Calculated properties

Formula & Symmetry & Case & Functional & Remark & Result & expt. \\
\hline
ScCu4ZnAl2 & P4/mmm & - & r2SCAN & - & formation energy -0.25 eV/atom & - \\
CdAlBiTe & R3m & - & LDA & doubtful: the gap is so narrow that the bands may be inverted & m$_{e}$* 0.02 m_0 & - \\
ZnIn$_{2}$SnO$_{6}$ & R$\bar{3}$ & - & r2SCAN & - & lowest optical phonon frequency at Γ (imaginary shown as negative) 106.9 cm-1; κ$_{l}$,avg (300 K) 5.553 W m⁻¹ K⁻¹; κ$_{lat}$ ⊥ c at 300 K 5.522 W m⁻¹ K⁻¹; lattice thermal conductivity κ$_{L}$ along c at 300 K 5.614 W m⁻¹ K⁻¹; κ$_{l}$,avg (300 K, no isotope scattering) 5.575 W m⁻¹ K⁻¹ & - \\
YPtZnAl2 & I4mm & - & r²SCAN+SOC & - & mean atomic volume 18.4 A^3/atom & - \\
CsNa$_{2}$Sc$_{3}$Se$_{6}$ & Cm & - & r2SCAN & - & formation energy -1.77 eV/atom & - \\
Rb2HfBr6 & Fm-3m & - & HSE06 & - & crystal density 4.262 g/cc; average distance from each atom to its closest neighbor 2.881 Å; unit cell dimension a 10.89 Å; mean first-shell distance at the Br site 2.604 Å & - \\
CaFe$_{2}$Si$_{2}$ & I4/mmm & ε_[100] = +1%, uniaxial & r2SCAN & - & electronic density of states near the Fermi level (within about 0.2 eV) 0.444 states/eV per atom; spin polarization around the Fermi energy 38.20 %; largest single-site spin moment (m$_{max}$) 2.279 Bohr magnetons; E(ε) − E(0) 0.342 meV per atom; uniaxial tensile stress (negative in compression) 0.708 GPa & - \\
MgZnAl & P-62m & - & PET-OMAD-S (machine-learned potential) & - & mean atomic volume 17.5 A^3/atom & - \\
ScGaCO & P6$_{3}$mc & - & LDA & - & mean atomic volume 11.6 A^3/atom & - \\
Ta2Li & P21/m & on the lattice of Ta2Cu & LDA & - & electronic density of states near the Fermi level (within about 0.2 eV) 0.994 states/eV per atom & - \\
Zn$_{2}$Sn$_{2}$P$_{3}$As & C2 & - & PBEsol & - & formation energy -0.18 eV/atom & - \\
SrCaMgTe$_{3}$ & C2/c & - & r2SCAN & without LO-TO splitting & highest phonon wavenumber at q = 0 (without LO–TO splitting) 219 cm-1 & - \\
RbVI3 & P63/mmc & - & HSE06 & not the ground state & calculated energy gap 3.35 eV & - \\
AuAlS$_{2}$ & P2/c & - & WC & - & mean atomic volume 18.6 A^3/atom & - \\
Re$_{5}$Ga & Cmmm & ε$_{biax}$ = +1.5% in the (100) plane & r2SCAN & - & lowest optical phonon frequency at Γ (imaginary shown as negative) 56.93 cm-1 & - \\
BaRhSiO$_{6}$ & P312 & - & LDA & - & electronic density of states near the Fermi level (within about 0.2 eV) 0.719 states/eV per atom; largest single-site spin moment (m$_{max}$) 0.001 Bohr magnetons & - \\
WRuAl2 & Ama2 & - & AM05 & doubtful & electronic density of states near the Fermi level (within about 0.2 eV) 0.563 states/eV per atom & - \\
PbSnSe2 & R3m & - & PBEsol & without LO-TO splitting & highest phonon wavenumber at q = 0 (without LO–TO splitting) 153 cm-1 & - \\
InGeAsS & P3m1 & - & rev-vdW-DF2 & - & calculated energy gap 0.43 eV & - \\
CaLaCdCu & F-43m & - & r2SCAN & - & formation energy -0.21 eV/atom & - \\
Mg2CaI6 & C2/m & - & rVV10 & - & lowest optical phonon frequency at Γ (imaginary shown as negative) 35.32 cm-1 & - \\
CdHgZn$_{3}$S$_{5}$ & R3m & - & PBEsol & - & Debye temperature from elastic constants 262.7 K & - \\
YScIn$_{2}$N$_{4}$ & I4/mmm & pressurized to 8 GPa & LDA & - & calculated minimum vertical band gap 0.425 eV & - \\
TeO$_{2}$ & P2$_{1}$2$_{1}$2$_{1}$ & - & HSE06+BSE & - & real part of the complex refractive index at 589 nm with excitonic effects 2.416 & TeO2 (phase not stated): refractive index 2.26 (single crystal, at 630 nm, anomalous Bragg diffraction geometry) \\
IrCoNi2Si2 & P4mm & on the lattice of IrPdNi2Si2 & PBEsol & - & magnetization M 0.16 μB per atom & - \\
Cs2BaMnBr6 & P-3m1 & on the lattice of Cs2SrMnBr6 & r²SCANh & - & calculated energy gap 4.16 eV & - \\
Tl$_{5}$Br$_{3}$I$_{2}$ & C2/m & - & PBEsol & - & mean atomic volume 37.6 A^3/atom & - \\
Li3Rh6SiGe2 & Immm & - & PET-MAD-S 1.6 (machine-learned potential) & - & B$_{0}$ 171 GPa & - \\
Sr$_{2}$ScAuO$_{6}$ & Fm$\bar{3}$m & fixed Ba$_{2}$ScAuO$_{6}$ cell & LDA & - & one-third of the trace of the high-frequency dielectric tensor 6.233; zero-frequency electronic refractive index (directional average) 2.497; n$_{e}$ − n$_{o}$ 0.000 & - \\
Ag$_{2}$HgSnS$_{3}$Se & Cm & ε_[010] = -2%, uniaxial & r2SCAN & - & E(ε) − E(0) 1.351 meV per atom; uniaxial tensile stress (negative in compression) -0.847 GPa & - \\
LuOs2Si2 & I4/mmm & - & MACE-MPA-0 (machine-learned potential) & - & highest Gamma-point phonon wavenumber of the calculated cell 405.2 cm-1 & - \\
BaSrAl2Ga2O8 & P-3 & - & PBEsol & doubtful: the cell and its end members may not have kept one structure & ΔE$_{mix}$ vs. P$\bar{3}$1m BaSrAl$_{4}$O$_{8}$ and P$\bar{3}$1m BaSrGa$_{4}$O$_{8}$ 0.619 meV per atom & - \\